DFT results

formula  system  method  remark  binding energy (positive if bound) relative to interstitial H 4.1 Å into the amorphous SiO2 (Fermi level at the VBM of 4H-SiC) [eV]  binding energy (positive if bound) relative to interstitial H 4.1 Å into the amorphous SiO2 (Fermi level at mid-gap of 4H-SiC) [eV]  binding energy (positive if bound) relative to interstitial H 4.1 Å into the amorphous SiO2 (Fermi level at the CBM of 4H-SiC) [eV]
H-decorated V_O near the interface of SiO2 on the polar faces of 4H-polytype SiC  2.6 Å into the amorphous SiO2 from interface 1, the Si face, (0001), of 4H-SiC against SiO2  HSE  one site in one model; the passivant doesn't stay bonded at the defect; not checked against measurements  -0.39  1.03  1.71